Simulation summary

Within r²SCAN+U, KLi₆WO₆ (R-3m, no. 166) is found to have a magnetization of 0.084 T. La₂Au₃Zn₄In (P-4m2, no. 115) was studied in r²SCAN, where its optical reflectivity R at 450 nm equals 47 %, its optical reflectivity R at 550 nm equals 56 %, its optical reflectivity R at 633 nm equals 62 % and its optical reflectivity R at 650 nm equals 63 %. CsBe₂VF₈ (R-3, no. 148) was studied in r²SCAN+U, where its electron DOS effective mass equals 21 m₀, its electron effective density of states (Nc) at room temperature equals 2.4e+21 cm⁻³, its energy of the next same-spin conduction band above the lowest conduction band equals 2.24 eV, its energy of the opposite-spin conduction band minimum above the CBM equals 1.29 eV, its mh equals 35 m₀ and its density of states effective mass of holes equals 19 m₀. Hf5Ru6Zn (Immm) was studied in r²SCAN, where its optical reflectivity R at 450 nm equals 46 %, its optical reflectivity R at 550 nm equals 48 %, its optical reflectivity R at 633 nm equals 49 % and its optical reflectivity R at 650 nm equals 49 %. ZnPuCl₆ (P-31m, no. 162) was studied in r²SCAN+rVV10, where its convex hull distance ΔE_hull equals 79 meV per atom, its cohesive energy (E_coh) equals 3.46 eV per atom, its crystallographic density Dx equals 4.01 g/cc and its formation enthalpy with spin-orbit coupling equals -1.815 eV per atom. Within r²SCAN, HoNi₄Cd (F-43m, no. 216) is found to have a volume of 13.9 Å³/atom. KAgCl2 (Cmcm) was studied in HSE06, where its theoretical Eg (direct) equals 3.79 eV and its theoretical energy gap including spin-orbit interaction equals 3.59 eV. ScMgAg₂ (Fm-3m, no. 225) was studied in r²SCAN, where its scandium 3d density of states at the Fermi energy per eV per scandium atom equals 1.42 and its silver 4d density of states at the Fermi energy per eV per silver atom equals 0.055. Bi4Po3Se3 (Cm) was studied in r²SCAN+rVV10, where its DOS at EF with SOC equals 0.04 per eV per atom. Cr₃CoRh₄ (I4/mmm, no. 139) was studied in r²SCAN, where its DOS(EF) equals 0.83 per eV per atom. Within r²SCAN, CaMnOS (Cmc2₁, no. 36) is found to have an avg. Bader vol. (Ca) of 12.9 Å3, an avg. Bader vol. (Mn) of 13.1 Å3, an avg. Bader vol. (O) of 16.1 Å3 and an avg. Bader vol. (S) of 30.2 Å3. V2FeCo9 (P4/mmm) was studied in r²SCAN, where its mean Bader charge on vanadium atoms equals 1.08 e, its mean Bader charge on iron atoms equals 0.32 e and its mean Bader charge on cobalt atoms equals -0.28 e. Within r²SCAN, Sc5Ru6Sn (Cmmm) is found to have a shortest Sc–Ru distance of 2.75 Å and a shortest Ru–Sn distance of 2.76 Å. Within r²SCAN, BaZn₂Al₄ (Cmmm, no. 65) is found to have a barium 5d density of states at the Fermi energy per eV per barium atom of 0.49, a zinc 3d density of states at the Fermi energy per eV per zinc atom of 0.010 and an aluminum 3p density of states at the Fermi energy per eV per aluminum atom of 0.32. Within r²SCAN, Ca₃EuPt₂Si₆ (P6/mmm, no. 191) is found to have a resistivity–mean free path product along the worst axis of 42.1 ×10⁻¹⁶ Ω m². YHf (P-6m2, no. 187) was studied in r²SCAN, where its DOS at EF with SOC equals 1.30 per eV per atom and its cohesive energy per atom with spin-orbit coupling (SOC) equals 4.85 eV per atom. Within r²SCAN, ZrFeSi (Pnma, no. 62) is found to have a C44 of 115 GPa, a C55 of 97.4 GPa and a C66 of 142 GPa. Within r²SCAN, MgHf (P-3m1, no. 164) is found to have a hafnium 5d density of states at the Fermi energy per eV per hafnium atom of 0.60. Within r²SCAN, CeAm2O6 (P-3m1) is found to have a CIELAB lightness L* of 44, a CIELAB a* of -4, a yellowness (b*) of -11 and a C* of 12. β-bismuth iron oxide (Pnma, no. 62) was studied in GW (G0W0@r²SCAN), where its theoretical Eg (direct) equals 2.46 eV, its VBM quasiparticle weight Z equals 0.70 and its quasiparticle residue at the bottom of the conduction band equals 0.64. Within r²SCAN+U, NiZrF₆ (R-3, no. 148) is found to have a convex hull distance ΔE_hull of 19 meV per atom and a crystallographic density Dx of 3.81 g/cc. La₃NpO₇ (P-1, no. 2) was studied in r²SCAN, where its volume equals 16.2 Å³/atom. Within r²SCAN, Au₄In (P2₁/c, no. 14) is found to have an avg. Bader vol. (Au) of 20.5 Å3 and an avg. Bader vol. (In) of 19.4 Å3. Within r²SCAN, Y₂Ni₃Ga₆ (P-62m, no. 189) is found to have an avg. Bader vol. (Y) of 15.6 Å3, an avg. Bader vol. (Ni) of 17.1 Å3 and an avg. Bader vol. (Ga) of 17.4 Å3. CrV₂(PO₄)₃ (C2/c, no. 15) was studied in r²SCAN+U, where its abs(CQ) for V equals 8.79 MHz and its highest zero-field quadrupole resonance frequency of the V nuclei equals 1.69 MHz. Within r²SCAN+rVV10, CsTlPbS₂ (C2/m, no. 12) is found to have an electron DOS effective mass of 0.73 m₀, an electron effective density of states (Nc) at room temperature of 1.6e+19 cm⁻³, an energy distance from the lowest conduction band to the next of 0.14 eV, a mh of 1.4 m₀, a density of states effective mass of holes of 5.1 m₀ and a 300 K effective density of valence-band states NV of 2.9e+20 cm⁻³. Fe₃O₂F₄ (C2, no. 5) was studied in r²SCAN+U, where its volume equals 11.3 Å³/atom. FeGaIrO₆ (P-31c, no. 163) was studied in r²SCAN+U, where its largest magnetic moment from the spin density integrated over an atomic sphere equals 4.01 μ_B and its altermagnetic stabilisation energy, min E_other − min EAM equals -60 meV per magnetic atom. ScZr₂PdCu₂Al₃ (Amm2, no. 38) was studied in r²SCAN, where its shortest Cu–Al distance equals 2.50 Å, its shortest Pd–Al distance equals 2.60 Å, its shortest Sc–Pd distance equals 2.75 Å and its shortest Zr–Pd distance equals 2.79 Å. Within r²SCAN+rVV10 shifted to the HSE06 gap, TbErCl₆ (C2, no. 5) is found to have a refractive index at 589 nm normal to the ab plane of 1.74, an index of refraction for a-polarized light (589 nm) of 1.77 and a real part of the refractive index for E ∥ b at 589 nm of 1.77. La₂SnSe₅ (Pbam, no. 55) was studied in r²SCAN+rVV10, where its electric field gradient Vzz at La equals 5.44 ×10²¹ V/m², its asymmetry parameter of the electric field gradient at La equals 0.45, its abs(CQ) for La equals 27.1 MHz, its highest zero-field quadrupole resonance frequency of the La nuclei equals 5.69 MHz, its electric field gradient Vzz at Sn equals 2.39 ×10²¹ V/m² and its asymmetry parameter of the electric field gradient at Sn equals 0.40. NbVGeC (P-3m1, no. 164) was studied in r²SCAN, where its K0 equals 194 GPa.